## Co2Zn (space group C2/m)
r²SCAN + SOC results
magnetic anisotropy energy density: 0.29 MJ/m³
anisotropy energy E_ani: 0.031 meV per magnetic atom
magnetic anisotropy field H_K: 0.65 T
magnetic hardness parameter √(K/(μ₀M_s²)): 0.54
upper limit of the energy product: 248 kJ/m³

## CoNi15 (space group P4/mmm)
r²SCAN + SOC results
magnetic anisotropy energy density: -0.026 MJ/m³
anisotropy energy E_ani: -0.0017 meV per magnetic atom

## MnNi8Y3 (space group R3m)
r²SCAN + SOC results
magnetic anisotropy energy density: -0.0090 MJ/m³
anisotropy energy E_ani: -0.0097 meV per magnetic atom

## Sc2Co2In (space group Immm)
r²SCAN + SOC results
magnetic anisotropy energy density: 0.070 MJ/m³
anisotropy energy E_ani: 0.019 meV per magnetic atom

## ZrMnAs2 (space group P4/nmm)
r²SCAN + SOC results
magnetic anisotropy energy density: -0.20 MJ/m³
anisotropy energy E_ani: -0.087 meV per magnetic atom

## Au3Cr (space group I4/mmm)
r²SCAN + SOC results
magnetic anisotropy energy density: 1.11 MJ/m³
anisotropy energy E_ani: 0.47 meV per magnetic atom

## Ni2RhCu (space group I4/mmm)
r²SCAN + SOC results
magnetic anisotropy energy density: -0.30 MJ/m³
anisotropy energy E_ani: -0.029 meV per magnetic atom

## Co2Fe3Ni3 (space group Immm)
r²SCAN + SOC results
magnetic anisotropy energy density: 0.013 MJ/m³
anisotropy energy E_ani: 0.0009 meV per magnetic atom

## Co2MgSc2 (space group Immm)
r²SCAN + SOC results
magnetic anisotropy energy density: 0.10 MJ/m³
anisotropy energy E_ani: 0.027 meV per magnetic atom

## AlFeGa4 (space group I4/mcm)
r²SCAN + SOC results
magnetic anisotropy energy density: 0.32 MJ/m³
anisotropy energy E_ani: 0.19 meV per magnetic atom
magnetic anisotropy field H_K: 3.8 T
magnetic hardness parameter √(K/(μ₀M_s²)): 2.98
upper limit of the energy product: 9 kJ/m³

## AlCo2Sc (space group Pmma)
r²SCAN + SOC results
magnetic anisotropy energy density: 1.15 MJ/m³
anisotropy energy E_ani: 0.22 meV per magnetic atom
magnetic anisotropy field H_K: 5.2 T
magnetic hardness parameter √(K/(μ₀M_s²)): 2.17
upper limit of the energy product: 61 kJ/m³

## MgMnO6V2 (space group C2/c)
r²SCAN + SOC results
magnetic anisotropy energy density: 0.079 MJ/m³
anisotropy energy E_ani: 0.019 meV per magnetic atom

## CoNi5Cu2 (space group I4/mmm)
r²SCAN + SOC results
magnetic anisotropy energy density: -0.55 MJ/m³
anisotropy energy E_ani: -0.050 meV per magnetic atom

## Pt2Ru3V4 (space group C2/m)
r²SCAN + SOC results
magnetic anisotropy energy density: 0.69 MJ/m³
anisotropy energy E_ani: 0.27 meV per magnetic atom
magnetic anisotropy field H_K: 8.3 T
magnetic hardness parameter √(K/(μ₀M_s²)): 4.46
upper limit of the energy product: 9 kJ/m³

## Fe4Ni5Zn (space group Pmmm)
r²SCAN + SOC results
magnetic anisotropy energy density: 0.014 MJ/m³
anisotropy energy E_ani: 0.0011 meV per magnetic atom

## Fe3GaGe2Zr3 (space group P-62m)
r²SCAN + SOC results
magnetic anisotropy energy density: 0.48 MJ/m³
anisotropy energy E_ani: 0.15 meV per magnetic atom

## Mn4RhZr5 (space group P4/mmm)
r²SCAN + SOC results
magnetic anisotropy energy density: 0.44 MJ/m³
anisotropy energy E_ani: 0.13 meV per magnetic atom

## V12CrGe3 (space group Pmmm)
r²SCAN + SOC results
magnetic anisotropy energy density: 0.0092 MJ/m³
anisotropy energy E_ani: 0.012 meV per magnetic atom

## BaMnS2 (space group P4/nmm)
r²SCAN + SOC results
magnetic anisotropy energy density: 0.12 MJ/m³
anisotropy energy E_ani: 0.072 meV per magnetic atom

## GaSe8TiV3 (space group R3m)
r²SCAN + SOC results
magnetic anisotropy energy density: 0.23 MJ/m³
anisotropy energy E_ani: 0.099 meV per magnetic atom
magnetic anisotropy field H_K: 2.3 T

## LaNiRhSi2 (space group I-4m2)
r²SCAN + SOC results
magnetic anisotropy energy density: -0.32 MJ/m³
anisotropy energy E_ani: -0.086 meV per magnetic atom

## Zr2TiSn (space group P4/mmm)
r²SCAN + SOC results
magnetic anisotropy energy density: -0.093 MJ/m³
anisotropy energy E_ani: -0.050 meV per magnetic atom

## HfMn2Pd9 (space group P4/mmm)
r²SCAN + SOC results
magnetic anisotropy energy density: 0.15 MJ/m³
anisotropy energy E_ani: 0.085 meV per magnetic atom

## CaF8MnZn2 (space group I-4)
r²SCAN + SOC results
magnetic anisotropy energy density: -0.012 MJ/m³
anisotropy energy E_ani: -0.010 meV per magnetic atom